Simulation summary

Within SCAN, the (100) face of Sr$_{2}$TiSnO$_{6}$ (strontium titanium tin oxide) (I4/m) (11.2-Å-thick slab) is found to have an ionization potential of 6.5 eV.
Within r2SCAN+D3(BJ), Si$_{6}$ON$_{7}$ (P1) (large pair separation) (remark: doubtful: it includes the strain energy of another functional's geometry) is found to have an interaction energy of the pair (negative for attraction) of -2.073 eV.
The (11-20) surface of CdHgSSe (P3m1) (8.4 Å film) was studied in DFT-LDA, where its mean distance to the nearest neighbour equals 2.492 Å, its distance between the film's outermost nuclei equals 6.928 Å and its shortest distance between two atoms equals 2.431 Å.
Within GGA-PBE, Na$_{2}$Sr$_{6}$BiSbO$_{12}$ (R$\bar{3}$) is found to have a density of 5.367 g/cm³, a mean distance to the nearest neighbour of 2.227 Å, a lattice constant a of 9.971 Å, a lattice constant c of 11.80 Å, a mean distance from Bi to its 6 nearest neighbours of 2.132 Å and a mean distance from Sb to its 6 nearest neighbours of 2.034 Å.